Compound	Case	Functional	Remark	Decadic logarithm of the reverse reaction rate constant, k in s⁻¹, at 400 °C
bare W(110)	reaction MoO2Cl2 → MoO2Cl2* (between the inhibitors) at a full inhibitor layer of butanethiol (bound by BuSH → C4H9S* + ½ H2; 6.1 per nm²), less one molecule per cell,, 1.48 nm² cell, gas at 10 Pa	transition-state theory on rev-vdW-DF2//r2SCAN+rVV10	not checked against measurements; from a constrained structure, not a true saddle; its electronic state is in doubt; the inhibitors move aside, over an unknown barrier; the reference layer relaxed to a lower form; the top may be a constrained point on the way into the layer; with estimated vibrations	-12.8